DFT results

Ga₃Ir₃Ni₂ (P4/mmm) by DFT (r2SCAN) => E_form -0.23 eV per atom